Simulation summary

When an inhibitor layer of trichloro(propyl)silane (bound by Si(nPr)Cl3 → SiC3H7Cl* + 2 Cl*) on Ru(0001) (clean surface) (in-plane cell area 1.57 nm²) is calculated with optB88-vdW//r2SCAN+rVV10 (remark: r2SCAN+rVV10 missed its lab check on layers' densities and losses; the first product reacted further), the saturation packing density, limited by available sites or by a loss of over 1.0 eV in energy gain relative to the first molecule is 1.9 molecules per nm². When an inhibitor layer of acetone (bound by acetone → C3H5O* + ½ H2) on W(110) (clean surface) (in-plane cell area 1.48 nm²) is calculated with rev-vdW-DF2//r2SCAN+rVV10 (remark: r2SCAN+rVV10 missed its lab check on layers' densities and losses), the saturation packing density, limited by available sites or by a loss of over 1.9 eV in energy gain relative to the first molecule is 4.7 molecules per nm². We ran HSE06-D3(BJ)//r2SCAN+rVV10 on an inhibitor layer of isopropanol (bound by iPrOH → C3H7O* + H*, opening a bond of the surface) on amorphous SiO2 with 4.1 OH per nm² (1.45 nm² cell) (remark: r2SCAN+rVV10 missed its lab check on layers' densities and losses; one more molecule would fit; one patch of a glass that a learned potential made; sensitive to the site; the slab has a lower form; this layer may not form) and found that its saturation packing density, limited by available sites or by a loss of over 0.7 eV in energy gain relative to the first molecule is 1.4 molecules per nm².